Simulation summary

compound & space group & system & method & remark & result \\
\hline
monoclinic HfO$_{2}$ & P2$_{1}$/c & ($\mathrm{N_{O}}$–$\mathrm{H_{i}}$) defect complex, 4-fold Hf-coordinated O site, mean distance 2.20 Å, total magnetic moment 1 μB for q = -1 and 0 μB for q = -2, metastable configuration for q = -1 & r2SCAN + one-dimensional multiphonon theory with HSE06 coupling & one charge is never the lowest (negative U); the pair isn't bound at some charges; the host also self-traps holes; from an extrapolated curve; other routes probably dominate; near or past the s-wave limit, so it only shows fast capture; such values missed their lab check badly, and real capture can be far faster & hole trapping cross-section at room temperature, direct multiphonon mechanism, trap charge -2 before capture 2.3e-14 cm² \\
beta-Si$_{3}$N$_{4}$ & - & $\mathrm{O_{N}}$ center, 3-fold Si-coordinated N site, mean distance 1.73 Å, total magnetic moment 1 μB for q = 0 and 0 μB for q = -1 & HSE06 + one-dimensional multiphonon theory & one charge is never the lowest (negative U); such values missed their lab check badly, and real capture can be far faster & electron trapping cross-section at room temperature, direct multiphonon mechanism, trap charge 0 before capture 3.6e-17 cm²; electron trapping cross-section at 150 K, direct multiphonon mechanism, trap charge 0 before capture 3.4e-17 cm²; electron trapping cross-section at 450 K, direct multiphonon mechanism, trap charge 0 before capture 4.4e-17 cm²; C$_{n}$ (300 K, direct multiphonon capture, defect charge q = 0 before capture) 5e-10 cm³/s; local Arrhenius activation energy of the electron-capture cross-section σ$_{n}$ at about 300 K, trap charge 0 before capture 0.01 eV \\
4H-SiC & P6$_{3}$mc & $\mathrm{Rh_{Si}}$ center, h configuration on the Si sublattice, M(q = 0) = 1 μ_B, M(q = -1) = 2 μ_B & HSE06 + one-dimensional multiphonon theory & from an extrapolated curve; other routes probably dominate; such values missed their lab check badly, and real capture can be far faster & electron trapping cross-section at room temperature, direct multiphonon mechanism, trap charge 0 before capture 1.8e-17 cm²; electron trapping cross-section at 150 K, direct multiphonon mechanism, trap charge 0 before capture 1.8e-17 cm²; electron trapping cross-section at 450 K, direct multiphonon mechanism, trap charge 0 before capture 2.6e-17 cm²; C$_{n}$ (300 K, direct multiphonon capture, defect charge q = 0 before capture) 3.6e-10 cm³/s; local Arrhenius activation energy of the electron-capture cross-section σ$_{n}$ at about 300 K, trap charge 0 before capture 0.01 eV \\
GaN & - & ($\mathrm{Mn_{Ga}}$–$\mathrm{V_{Ga}}$) defect complex, spin-polarized, total moment 2 μB at charge state -1 and 3 μB at charge state -2 & DD-r2SCAN + one-dimensional multiphonon theory with HSE06 coupling & the spin is unsure; may be a broken-symmetry spin state; from an extrapolated curve; other routes probably dominate; depends on where the coupling is taken; such values missed their lab check badly, and real capture can be far faster & hole trapping cross-section at room temperature, direct multiphonon mechanism, trap charge -2 before capture 6.4e-22 cm² \\